Simulation summary

Ba$_{2}$Ag$_{4}$Sn$_{2}$SeS$_{5}$Te$_{2}$ (space group No. 1) by r2SCAN (remark: doubtful: it includes the strain energy of another functional's geometry) -> formation energy per atom -0.8 eV/atom